DFT results

## ScNbN₂Br₂ (Pmm2)
PBE+D3(BJ) results
remark: doubtful
mean electron mass: 0.29 m_e

## Cs₂SnBr₅Cl (I4mm)
DFT (LDA) results
mean electron mass: 0.27 m_e